Calculations on copper scandium gallium oxide (Cu2ScGaO4) (P-3m1, no. 164) with AM05 yield an electron effective mass of 0.47 mₑ.
Calculations on tin magnesium oxide (Sn5MgO6) (P4mm, no. 99) with DFT (LDA) yield an electron effective mass of 0.35 mₑ.